First-principles data

Formula  Symmetry  Method  Elastic constant (C11) [GPa]  Elastic constant (C12) [GPa]  Elastic constant (C13) [GPa]  Elastic constant (C33) [GPa]  Elastic constant (C44) [GPa]  Elastic constant (C66) [GPa]
NdBi<sub>2</sub>O<sub>4</sub>I  P4/mmm  r²SCAN  159  75.5  32.3  79.1  24.6  72.6